intermetallic Co<sub>3</sub>Pt<sub>3</sub>Ni<sub>2</sub> in Fmmm
functional: DFT (LDA)
remark: doubtful: it includes the strain energy of another functional's geometry
formation energy: 0.01 eV per atom

ordered Rb0.5K1.5ZnSe2 in Cm
functional: DFT-HSE06
remark: doubtful: it includes the strain energy of another functional's geometry
formation energy: -1.17 eV per atom

Pt<sub>4</sub>InGa<sub>3</sub>Ge<sub>4</sub> (platinum indium gallium germanide) in P-43m
functional: mBEEF
formation energy: -0.58 eV per atom

intermetallic Nb<sub>8</sub>TaW<sub>3</sub> in C2/m
functional: SevenNet-l3i5 (machine-learned potential)
formation energy: -0.04 eV per atom

ScPdP in F-43m
functional: DFT-PBEsol
formation energy: -1.08 eV per atom

intermetallic VNi<sub>6</sub>In in P4/mmm
functional: DFT (LDA)
formation energy: -0.23 eV per atom

intermetallic BaSrIrGa in R3m
functional: DFT (LDA)
formation energy: -0.39 eV per atom

Mg3Pt2AuGa3 in P-62m
functional: DFT-r2SCAN
formation energy: -0.62 eV per atom

intermetallic LaZnGa in Imm2
functional: DFT-PBEsol
formation energy: -0.55 eV per atom

Cs<sub>2</sub>SnCl<sub>3</sub>I in I4mm
functional: r2SCAN+D3(BJ)
remark: doubtful: it includes the strain energy of another functional's geometry
formation energy: -1.78 eV per atom

ScAuO<sub>2</sub> (scandium gold oxide) in R-3m
functional: MACE-MPA-0+D3(BJ) (machine-learned potential)
formation energy: -2.34 eV per atom

TiVCo<sub>2</sub>Sb<sub>2</sub> (titanium vanadium cobalt antimonide) in P-4m2
functional: BLYP
formation energy: -0.36 eV per atom

Hg2SeTe in Pmn21
functional: TPSS
formation energy: -0.15 eV per atom

In2GaPAs2 in P3m1
functional: DFT-r2SCAN
formation energy: -0.39 eV per atom

lanthanum orthovanadate in I4<sub>1</sub>/a
functional: DFT-HSE06
formation energy: -3.12 eV per atom

Rb2PbCl6 in Fm-3m
functional: MS-B86bl
formation energy: -1.27 eV per atom
observed: formation enthalpy -1293 kJ/mol (single crystal, 298 K)